- Cu [Fm-3m, #225], isolated 3.1 nm thick (111) slab, 15 atomic layers, with 9 F atoms/nm² adsorbed in an ordered layer on the top face, 300 K, current along [10-1]: r2SCAN meta-GGA (remark: not checked against measurements) ballistic conductance per width 35.9 G₀/nm, ballistic conductance per cross-sectional area 0.899 ×10¹⁵ S/m², ratio to the bulk's ballistic conductance per area 0.765, ratio to the bulk's conductivity (at the same constant relaxation time) 0.621, ratio to the clean film's ballistic conductance (along the same crystal direction) 0.771
- Hf0.5Zr0.5O2 with the monoclinic P21/c structure and 6.25% cationic substitution by Ti, clamped to the polar phase's (111) plane at +3% biaxial strain, in its own lowest orientation, one quasi-random Hf15Zr15Ti2O64 cell: HSE06 on r2SCAN+rVV10 geometries (remark: not checked against measurements) energy relative to the polar Pca21 film -34.8 meV per formula unit
- substitutional Mg on Sc sites at the Σ5 (210)[001] STGB in L1₂ Al3Sc, 0.89 solute atoms per nm²: GGA-PBEsol (remark: not checked against measurements) segregation energy from the same sort of site in bulk Al3Sc (negative if bound) (most stable site) -0.52 eV
- ZnO, fluorine at the oxygen position, charge +1, C3v symmetry, atom: the defect's F, with 4 Zn as neighbours: PBEsol at r2SCAN's lattice single-atom (Einstein) wavenumber (stiffest axis, with all other atoms held) 240 cm-1
- GaAs, hydrogen–hydrogen defect pair (H_i–H_i), charge 0, atom: Ga with 4 As at 2.44 to 2.49 Å, 2.3 Å from the defect: r2SCAN meta-GGA Bader charge of Ga (ground state) 0.68 e, change in the Bader charge of Ga (from the perfect crystal) 0.01 e
- bare α-Al2O3(0001), surface Al atom (bonded to 3 O, and to Cl of the adsorbate; 0.5 Å above the adsorbate-free surface's top heavy atom) beside reacted SiCl4 (split into Cl3Si (on Al and O) and Cl (on Al)), coverage 0.73 per nm²: r2SCAN ΔSCF on r2SCAN+rVV10 geometries (remark: its lab check passed, but had no case like this; other products may be lower) core-level Al 2p3/2 binding-energy shift (relative to the substrate's own line) -0.85 eV, initial-state part of the Al 2p3/2 shift (relative to the substrate's own line) -1.15 eV, final-state (screening) part of the Al 2p3/2 shift (relative to the substrate's own line) 0.30 eV
- gaseous BH(OH2), name: aquahydridoboron: CCSD(T)//ωB97X-D3(BJ) (remark: not checked against measurements; more diffuse functions might bind the anion more) anion vertical detachment energy (the anion is in loosely held pieces) -0.07 eV
- interstitial H near the SiO2/Si0.75Ge0.25(001) interface, with the Si0.75Ge0.25 strained to Si, 1.0 Å into the Si0.75Ge0.25 from interface 2, bonded to 1 O at charge +1, bonded to 1 Si at charge -1, Fermi level at the VBM of Si0.75Ge0.25, against H2 molecules: HSE06 hybrid DFT (remark: one site in one model; its depth differs with its charge; not checked against measurements) formation energy (charge +1) 0.69 eV, formation energy (charge -1) 2.02 eV